DFT results

Q: What does PBEsol+DMFT give for Zr3NbAl2N2 (P3m1, no. 156)?
A: The maximum long-time d-shell magnetic moment in the paramagnetic phase is 0.095 μ_B, the maximum short-time (τ = 0) d-shell moment is 1.700 μ_B and the quasi-particle mass in units of the bare band mass is 1.031.

Task: estimate the DFT-PBEsol result for Ti3MoSi2 (P-3m1, no. 164).
Answer: volume 14 Å³ per atom

Task: estimate the DFT-HSE06 result for Al5Sb3Te3 (Pmm2, no. 25) (+1% (001) biaxial strain).
Answer: longest center-to-vertex distance in the Te coordination polyhedron 2.701 Å and out-of-plane strain normal to (001) -0.880 %

Task: estimate the DFT-HSE06 result for Ag2CuPS4 (Fmm2, no. 42).
Answer: energy difference ΔE with respect to the I-4 ordered configuration 34.81 meV/atom